Simulation summary

rhombohedral C₂MgO₆Sr (#148), under biaxial strain of -1% in the (0001) plane
functional: HISS+SOC
calculated minimum direct band gap: 8.352 eV

rhombohedral In₂SnTe₄ (#166)
functional: DFT-LDA
remark: doubtful: it includes the strain energy of another functional's geometry
formation enthalpy: -0.24 eV atom⁻¹

tetragonal Rb₄SSe (#123), under biaxial strain of -1% in the (001) plane
functional: vdW-DF-cx
mean atomic volume: 39.7 Å3/atom

tetragonal Pb₅S₄Se (#139)
functional: PET-OMAD-S (machine-learned potential)
remark: without LO-TO splitting
maximum zone-center phonon frequency (no LO-TO splitting): 201 1/cm

hexagonal Al₂Cu₄HfSr (#187)
functional: rVV10
mean atomic volume: 18.2 Å3/atom

monoclinic Al₂AsIn₂Sb₃ (#5)
functional: rSCAN
remark: doubtful: it includes the strain energy of another functional's geometry
formation enthalpy: -0.31 eV atom⁻¹

orthorhombic AlGaPo₄Sr (#23)
functional: r²SCAN+rVV10
electron effective mass: 0.21 m₀

monoclinic Li₂SeSnSrTe₃ (#8)
functional: r²SCAN+D3(BJ)-ATM
m_h* (harmonic average over directions): 0.602 m₀

tetragonal MgPbYZn₂ (#119)
functional: PET-OMat-S (machine-learned potential)
G_H: 22.89 GPa
Young's modulus (Voigt–Reuss–Hill average): 60.25 GPa
elastic stiffness coefficient c11: 73.86 GPa
elastic stiffness coefficient c12: 50.23 GPa
elastic stiffness coefficient c13: 37.84 GPa
elastic stiffness coefficient c33: 92.40 GPa

orthorhombic H₂IRbS (#51)
functional: r²SCAN+D3(BJ)-ATM
formation enthalpy: -0.86 eV atom⁻¹

orthorhombic C₂HfW₂ (#71), with the lattice vectors of TiW₂C₂
functional: r2SCAN meta-GGA
⟨d_NN⟩: 2.092 Å
average of the 4 shortest interatomic distances from the Hf site: 2.176 Å

tetragonal CdLa₂Mg (#123)
functional: HSE06 hybrid DFT
calculated bandgap energy: 0.00 eV